Calculated properties

rhombohedral MgY₂SiO₆ (R3̄) / r²SCAN / electron effective mass 1.26 mₑ
In4GaAl3P8 (P-4m2) / GGA-PBEsol / S-wave velocity of the polycrystalline material 3.138 km/s / Debye temperature derived from elastic moduli 367.6 K
CuPd2In3 (P-3m1) / HSE12s / B0 112 GPa
orthorhombic La₂NiPd₃As₄ (C222) / GGA-PBEsol / mean density of states in a window of roughly ±0.4 eV centred on EF 0.404 states/eV per atom / frequency of the highest optical mode at Γ in the computed cell 229.4 cm-1 / mixing enthalpy with respect to I4/mmm LaNi₂As₂ and I4/mmm LaPd₂As₂ 14.03 meV atom⁻¹
hexagonal VWSe₂Te₂ (P6̄m2) / r²SCAN+rVV10 / net magnetic moment μ 0.17 μB/atom
4H-Ag (P63/mmc), +2% biaxial strain in the (0001) plane / LDA (remark: doubtful) / strain energy per atom 7.937 meV atom⁻¹
rhombohedral KRb₂Cu₃As₂ (R3̄m) / HISS / B0 23 GPa
BeAg2GeTe3Se (P1), -1.5% biaxial strain in the (001) plane / DD-RSH-CAM / calculated bandgap energy 1.33 eV
monoclinic InAl₂GaP₂Sb₂ (Pm) / HSE / B0 65 GPa
monoclinic Cu₂ZnSnSeTe₃ (Cm), +2% biaxial strain in the (001) plane / GGA-PBEsol / volume 26.9 A^3/atom
trigonal TiNb₅Al₂C₄ (P3m1) / PET-OMAD-S (machine-learned potential) / minimum optical phonon frequency ω_min at the Γ point (imaginary modes negative) 62.45 cm-1
HgSnSe2 (P4/mmm) / MGGAC / calculated bandgap energy 0.00 eV
tetragonal Ba₂SrRuO₆ (I4/m), -0.5% biaxial strain in the (001) plane / HSE (remark: not the ground state) / maximum spin magnetic moment on a single atom 1.173 μ_B / strain energy per atom 0.504 meV atom⁻¹ / average in-plane stress (tensile positive) -1.042 GPa
trigonal Li₂TeO₃ (P321) / MACE-MPA-0 (machine-learned potential) / enthalpy of formation -1.62 eV/atom
tetragonal BaSc₂ZnSe₅ (I4/mcm) / HSE / volume 23.3 A^3/atom
trigonal NaCaLaH₆ (P3) / WC / volume 12.3 A^3/atom
tetragonal SnCGe₂ (P4̄m2), on the lattice of SnSiGe2 / LDA / mean density of states in a window of roughly ±0.2 eV centred on EF 0.475 states/eV per atom
rhombohedral HgGa₂Se₂ (R3̄m) / r²SCAN / enthalpy of formation -0.52 eV/atom
tetragonal CaFeCoP₂ (I4̄m2), on the lattice of BaFeCoP2 / optB88-vdW+U / mean density of states in a window of roughly ±0.2 eV centred on EF 0.483 states/eV per atom
Heusler VNi₂Sn (Fm3̄m) / GGA-PBEsol / minimum optical phonon frequency ω_min at the Γ point (imaginary modes negative) 122.6 cm-1
wurtsalt ZnZrN₂ (P3m1), +3% biaxial strain in the (0001) plane, other dimensions held / HSE / calculated bandgap energy 3.18 eV
Lu4N2S2Se (C2/m) / HSE / enthalpy of formation -2.03 eV/atom
GeO2 (C2/m) / HSE (remark: doubtful: it includes the strain energy of another functional's geometry) / enthalpy of formation -1.65 eV/atom [observed: GeO2 (phase not stated): formation enthalpy -580 kJ/mol (298 K)]
tetragonal AgTlSiSe₄ (I4̄) / HSE / enthalpy of formation -0.38 eV/atom